First-principles data

formula; space group; system; functional; remark; result
monoclinic VMo3B4; Pm; -; r²SCAN; -; DOS near EF (about ±0.4 eV) 0.476 states/eV per atom
Fe3Sn2; R-3m; +1.5% biaxial strain in the (0001) plane; MACE-MPA-0 (machine-learned potential); -; cell volume per atom 16.6 Å3/atom
tetragonal PtLi8; I4/mmm; -1.2% biaxial strain in the (001) plane; r²SCAN; -; "theoretical density 2.764 g/cm³; average nearest-neighbour interatomic distance 2.624 Å"
YSc2Si4; Immm; -; HSE06; -; bulk modulus K 106 GPa
tetragonal Ti4W5; I4/mmm; +3.6% uniaxial strain along [100], other dimensions held; HSE06; -; computed electronic band gap 0.00 eV
Cr5W2; I4/mmm; on the lattice of Nb5W2; r²SCAN; -; DOS near EF (about ±0.2 eV) 0.884 states/eV per atom
rhombohedral Ir4Bi4TeS3; R3; -; LDA; -; formation energy -0.32 eV per atom
tetragonal Al4CN2Se; I-42m; -; PBEsol; -; CBM effective mass 0.20 m₀
MoBr4; C2/m; +0.8% uniaxial strain along [001]; optPBE-vdW; -; net spin moment 0.19 μB/atom
monoclinic Be2CuScTe4; C2; -; SevenNet-0+D3(BJ) (machine-learned potential); doubtful: it relaxed to a cell whose proportions differ from the given one's by over 8%; cell volume per atom 25.3 Å3/atom
tetragonal Zr4Cr2IrRh; P4/mmm; on the lattice of Nb4Cr2IrRh; PBEsol; -; net spin moment 0.08 μB/atom
monoclinic NaZrPO5; C2/c; -; MACE-MPA-0 (machine-learned potential); -; cell volume per atom 13.4 Å3/atom
trigonal PbMnCdF6; P312; on the lattice of PbMnZnF6; PBEsol+DMFT; -; "largest persistent d-electron local moment in the paramagnet 4.899 μB; maximum instantaneous local moment of a d shell 4.909 μB"
cubic ZnN; F-43m; -; rSCAN; -; "DOS near EF (about ±0.2 eV) 0.746 states/eV per atom; average Fermi velocity 4.691 10⁵ m/s"
tetragonal Fe4CoMn4; I4/mmm; -; SevenNet-l3i5 (machine-learned potential); -; "elastic stiffness c44 177.6 GPa; polycrystalline Poisson's ratio ν (Hill average) 0.308; longitudinal sound velocity vl (polycrystalline) 6.853 km/s; transverse wave speed cT in a polycrystalline solid 3.612 km/s; elastic Debye temperature θD 541.9 K"
monoclinic Tl2RuCl2Br4; C2/m; -; PBEsol+DMFT; -; computed electronic band gap 0.00 eV